Th3IrH4O4 in P4/mbm by r2SCAN+rVV10 -> cell volume per atom 12.6 Å3/atom
Mn3RuIr2Si3 in Amm2, (122)-oriented surface by r2SCAN -> surface energy per unit area 1.99 J/m²